According to HSE06, Ti on Ga's site next to Zn on Ga's site in beta-Ga2O3 in C2/m (charge +1, spin 1/2, on the Ga site with 4 O at a mean 1.84 Å and the Ga site with 6 O at a mean 2.00 Å, about C1 symmetry, nucleus: Ga with 6 O at 1.93 to 2.07 Å, 2.04 Å from the atom with the most spin) (remark: the isotropic part lacks core polarization) has a principal value of A(⁶⁹Ga) closest to zero of -46.8 MHz, a middle principal value of A(⁶⁹Ga) by magnitude of -47.0 MHz and a principal value of A(⁶⁹Ga) with the greatest magnitude of -47.4 MHz.

According to HSE06, Si_P in cubic GaP (charge 0, spin 1/2, about Cs symmetry, nucleus: Ga with 3 P at 2.34 to 2.36 Å and 1 Si at 2.45 Å, 2.45 Å from the atom with the most spin) (remark: probably depends on the cell's size; sensitive to the k-mesh; the isotropic part lacks core polarization) has a principal value of A(⁶⁹Ga) closest to zero of -15.8 MHz, a middle principal value of A(⁶⁹Ga) by magnitude of -17.2 MHz and a principal value of A(⁶⁹Ga) with the greatest magnitude of 105 MHz.

According to HSE06, a nearest-neighbor Ga_As–Si_As pair in ZB GaAs (charge +1, spin 1, about Cs symmetry, nucleus: Ga with 3 As at 2.43 to 2.46 Å and 1 Ga at 2.58 Å, 2.58 Å from the atom with the most spin) (remark: the ground state is unsure; the isotropic part lacks core polarization) has a principal value of A(⁶⁹Ga) closest to zero of 19.0 MHz, a middle principal value of A(⁶⁹Ga) by magnitude of 19.5 MHz and a principal value of A(⁶⁹Ga) with the greatest magnitude of 90.5 MHz.

According to HSE06, K_Ga in wurtzite GaN in P63mc, #186 (charge 0, spin 1, about Cs symmetry, nucleus: Ga with 4 N at 1.93 to 1.94 Å, 1.94 Å from the atom with the most spin, mean of 2 alike) (remark: the isotropic part lacks core polarization) has a principal value of A(⁶⁹Ga) closest to zero of -45.8 MHz, a middle principal value of A(⁶⁹Ga) by magnitude of -46.5 MHz and a principal value of A(⁶⁹Ga) with the greatest magnitude of -47.7 MHz.

At the HSE06 level, N on O's site next to a vacancy of In in InGaZnO4 in P2/m (Ga and Zn ordered in rows, charge +1, spin 1/2, on the In site with 6 O at a mean 2.19 Å and the O site with 1 Ga and 3 In at a mean 2.15 Å, about C1 symmetry, nucleus: Ga with 5 O at 1.86 to 2.11 Å, 2.95 Å from the atom with the most spin) (remark: the isotropic part lacks core polarization) shows a principal value of A(⁶⁹Ga) closest to zero of 21.0 MHz, a middle principal value of A(⁶⁹Ga) by magnitude of 21.2 MHz and a principal value of A(⁶⁹Ga) with the greatest magnitude of 26.3 MHz.